| Formula | Space group | System | Theory | Remark | Result |
|---|---|---|---|---|---|
| CoAl4B2O10(001) | P21/c, #14 | O-terminated, with O and Al beneath, from the bulk band edges | HSE06 | - | electron affinity (EA) 3.65 eV |
| spinel MgSc2Se4 | - | Co at the Mg position (CoMg) | r2SCAN with HSE06 band edges | - | acceptor ionization energy (0/-1) 1.79 eV; (0/-1) defect level below the bottom of the conduction band 0.25 eV |
| beta-Ga2O3 | C2/m, #12 | Zn-F pair (ZnGa–FO) | HSE06 | shallow levels aren't counted | highest stable q 1 e; most negative stable charge state 0 e |
| RbSm(CO3)2(001) | C2/c, #15 | O-terminated, with O and O beneath | r2SCAN | - | surface formation energy 0.39 J/m^2 |